Computed values

crystal; symmetry; functional; remark; formation energy [eV/atom]
ordered W₀.₅Mo₀.₅O₃; #123; GGA-PBEsol; -; -2.05
Ti₂ZrMoC₄; #12; GGA-PBE; doubtful: it includes the strain energy of another functional's geometry; -0.68